First-principles data

According to LDA on r²SCAN geometries, slip by [100] on (010) in NiGe (space group Pnma) (between atomic planes 1.72 Å apart, axes b < a < c) (remark: not checked against measurements) has a unstable stacking fault energy (relaxed only along the normal) of 1850 mJ/m².

According to RPBE on r²SCAN geometries, shear displacement of 1/3[2-1-10] across the (0001) slip plane in Ru (space group #194) (remark: not checked against measurements) has a unstable stacking fault energy (also relaxed sideways) of 904 mJ/m².

At the r²SCAN level, shear displacement of 1/2[1-10] across the (110) slip plane in BeSe (space group #216) (remark: not checked against measurements; the true top may lie between two points) shows a unstable stacking fault energy (also relaxed sideways) of 1087 mJ/m² and a fraction of the slip at the energy's maximum (also relaxed sideways) of 0.5.

According to HSE06 on r²SCAN geometries, slip by 1/6[11-2] on (111) in C (space group Fd-3m) (in the glide set, with 2×10²⁰ free electrons per cm³) (remark: not checked against measurements) has a unstable stacking fault energy (relaxed only along the normal) of 6066 mJ/m² and a fault energy after the whole slip (relaxed only along the normal) of 323 mJ/m².

At the LDA on r²SCAN geometries level, slip by 1/6[11-2] on (111) in Pb (space group Fm-3m) (remark: not checked against measurements) shows a unstable stacking fault energy (relaxed only along the normal) of 47.9 mJ/m² and a fault energy after the whole slip (relaxed only along the normal) of 36.4 mJ/m².

According to PBEsol on r²SCAN geometries, shear displacement of 1/6[11-2] across the (111) slip plane in SiC (space group #216) (glide-type plane, not shuffle) (remark: not checked against measurements) has a unstable stacking fault energy (relaxed only along the normal) of 2910 mJ/m² and a fault energy after the whole slip (relaxed only along the normal) of -2.6 mJ/m².

According to HSE06 on r²SCAN geometries, shear displacement of 1/2[1-10] across the (111) slip plane in ZnTe (space group #216) (shuffle set, n = 10×10²⁰ cm⁻³) (remark: not checked against measurements) has a unstable stacking fault energy (also relaxed sideways) of 374 mJ/m².

According to r²SCAN, slip by 1/2[1-10] on (111) in AlAs (space group F-43m) (in the shuffle set, with 10×10²⁰ free electrons per cm³) (remark: not checked against measurements) has a unstable stacking fault energy (relaxed only along the normal) of 1058 mJ/m², a fraction of the slip at the energy's maximum (relaxed only along the normal) of 0.5 and a greatest restoring stress (relaxed only along the normal) of 8.53 GPa.

According to r²SCAN, shear displacement of 1/2[1-10] across the (111) slip plane in GaP (space group #216) (shuffle set, n = 2×10²⁰ cm⁻³) (remark: not checked against measurements) has a unstable stacking fault energy (also relaxed sideways) of 1388 mJ/m² and a fraction of the slip at the energy's maximum (also relaxed sideways) of 0.5.

According to PBEsol on r²SCAN geometries, shear displacement of 1/3[11-2-3] across the (01-11) slip plane in HfB2 (space group #191) (d = 1.43 Å between the atomic planes on either side of the cut) (remark: not checked against measurements) has a unstable stacking fault energy (relaxed only along the normal) of 4459 mJ/m².

At the r²SCAN level, slip by 1/2[1-10] on (111) in CdTe (space group F-43m) (in the shuffle set, with 2×10²⁰ free holes per cm³) (remark: not checked against measurements) shows a unstable stacking fault energy (also relaxed sideways) of 404 mJ/m² and a fraction of the slip at the energy's maximum (also relaxed sideways) of 0.5.

According to LDA on r²SCAN geometries, [001](110) slip in AlRu (space group #221) (remark: not checked against measurements) has a unstable stacking fault energy (relaxed only along the normal) of 1255 mJ/m².

At the PBEsol on r²SCAN geometries level, slip by 1/3[2-1-10] on (01-11) in MoC (space group P-6m2) (remark: not checked against measurements) shows a unstable stacking fault energy (also relaxed sideways) of 2424 mJ/m².

At the LDA on r²SCAN geometries level, shear displacement of 1/6[11-2] across the (111) slip plane in InSb (space group #216) (slip between the narrowly spaced planes (glide set), 3% out-of-plane tension, p–V-type work against that constant normal stress counted) (remark: not checked against measurements) shows a unstable stacking fault energy (relaxed only along the normal) of 838 mJ/m² and a fault energy after the whole slip (relaxed only along the normal) of 35.4 mJ/m².

According to PBEsol on r²SCAN geometries, shear displacement of 1/3[1-100] across the (0001) slip plane in Re (space group #194) (3% compressive strain normal to the plane, including the work done against the constant normal stress) (remark: not checked against measurements) has a unstable stacking fault energy (relaxed only along the normal) of 832 mJ/m² and a fault energy after the whole slip (relaxed only along the normal) of 242 mJ/m².

According to RPBE on r²SCAN geometries, [110](001) slip in CoSi (space group #198) (d = 1.28 Å between the atomic planes on either side of the cut) (remark: not checked against measurements) has a unstable stacking fault energy (relaxed only along the normal) of 2458 mJ/m².